First-principles data

Task: estimate the transition-state theory on r2SCAN+rVV10 result for the reaction O-H* + Ru(EtCp)(dmpd) → O-Ru(dmpd)* + EtCpH (Ru(EtCp)(dmpd) = (2,4-dimethylpentadienyl)(ethylcyclopentadienyl)ruthenium) on a-HfO2 with a surface OH coverage of 6.7 per nm² (1.19 nm² cell, gas at 10 Pa) (remark: this method missed its lab check on sticking probabilities; crowded by its periodic images; one patch of a glass that a learned potential made; with estimated vibrations).
Answer: log10 of the net rate per site in s⁻¹ at 150 °C, ignoring competing reactions -11.5, log10 of the net rate per site in s⁻¹ at 250 °C, ignoring competing reactions -8.4, log10 of the net rate per site in s⁻¹ at 350 °C, ignoring competing reactions -7.4 and log10 of the net rate per site in s⁻¹ at 450 °C, ignoring competing reactions -6.7

Q: What does HSE06 give for the Σ37 (743)[-111] symmetric tilt grain boundary in diamond-cubic Si (remark: not checked against measurements; may depend on the cell's size)?
A: The grain boundary formation energy is 0.880 J m⁻².

Task: estimate the PBEsol ΔSCF on r2SCAN+rVV10 geometries result for an O atom (in C4H10AlO; bonded to C and Al; accepting 2 H bonds from N) of the adsorbed product of the step N-H* + AlMe2(OiPr) → N-AlMe(OiPr)* + CH4 on AlN(10-10), with one NH2 on each top Al and one H on each top N (coverage 1.08 per nm²) (remark: not checked against measurements; the product may have lower forms).
Answer: O 1s core-level shift (CLS) referenced to the O with bonded neighbors C and Al in the free Me2Al(OiPr) molecule -1.54 eV

Q: What does B2GP-PLYP-D3(BJ)//ωB97X-D3(BJ) give for the IrCl2(NH2)⁺ + Cl + 2e⁻ channel in electron ionization of gaseous IrCl3(NH2) (remark: not checked against measurements; spin-contaminated)?
A: The 0 K thermochemical limit for the reaction is 10.71 eV.

Q: What does rev-vdW-DF2 give for bilayer α-In2Se3 (tetrahedral sides facing away from each other) sliding from AbBcA BaCcB to AbBcA CbAaC stacking (at +2% biaxial strain, sites lettered from the bottom, anions in capitals) (remark: not checked against measurements; sensitive to the choice of valence shells)?
A: The interlayer binding energy per unit area is 17.50 meV/Å^2 and the τ_max for interlayer sliding is 394 MPa.

Q: What does r2SCAN with HSE06 band edges give for Sn substituting for Si in α-Si3N4 (on the 6c site with 4 N neighbours at a mean 1.74 Å, with the pure elements as reservoirs) (remark: not converged with the cell's size; not checked against measurements)?
A: The defect formation enthalpy with the Fermi energy at midgap is 4.36 eV and the preferred defect charge q with the electron chemical potential at mid-gap is 0.00 e.

Task: estimate the rev-vdW-DF2 result for SiICH2CHCH2(ads) on CoSi2(111) with Si termination.
Answer: net Bader charge of the adsorbate -0.83 e, work function shift on adsorption at 1 adsorbate per 1.12 nm² -0.47 eV and upper end of the adsorbate's harmonic vibrational spectrum 2984 1/cm

Q: What does optB88-vdW//rev-vdW-DF2 give for O2 on Ru(0001) in the presence of preadsorbed EtCp (1.9 ligands/nm²) (1.59 nm² cell) (remark: the same calculation in rev-vdW-DF2 missed its lab check on clean surfaces; an adsorbed state may be short-lived)?
A: The adsorption energy ΔE_ads (exothermic negative) is -2.61 eV.

Task: estimate the rev-vdW-DF2 result for MoOCl4 adsorbed on Si-terminated hexagonal MoSi2(10-11).
Answer: Mo–O bond distance in the adsorbate 2.05 Å

Task: estimate the r2SCAN + Boltzmann transport with electron-phonon scattering result for rock-salt ZrC (space group Fm-3m) (remark: this method missed its lab check).
Answer: ρph(295 K) 17.9 uOhm cm and electron mean free path at 295 K, ρλ/ρph 18.1 nm

Q: What does HSE06 on r2SCAN geometries give for a Ga atom (bonded to 4 O; 3.74 Å from the defect) at interstitial H (charge -1; as H on metal; nearest metals Zn at 1.6 Å, Zn at 1.8 Å, In at 2.7 Å, Zn at 3.2 Å and Zn at 3.6 Å) in a-InGaZnO4 obtained at a quenching rate of 270 K ps⁻¹ (remark: such values missed their lab check; a learned potential made the glass; the structure isn't a minimum in HSE06; usually not the lowest form at this charge)?
A: The gallium-71 quadrupolar coupling C_Q is 21.1 MHz.

Q: What does r2SCAN ΔSCF on r2SCAN+rVV10 geometries give for an O atom (bonded to C, and to Ru of the surface; one of 2 alike) of intact adsorbed CO2 on bare RuAl(110) (coverage 1.00 per nm²) (remark: not checked against measurements)?
A: The O 1s binding energy plus the adsorbate-free surface's work function minus the 1s binding energy of O bonded to C in gaseous CO2 is -5.98 eV, the initial-state O 1s chemical shift referenced to C-bonded O in the free CO2 molecule, after adding the surface's pre-adsorption work function is -1.10 eV and the final-state relaxation contribution to the O 1s chemical shift from oxygen bonded to carbon in the free CO2 molecule, vacuum-referenced by adding the adsorbate-free surface's work function is -4.88 eV.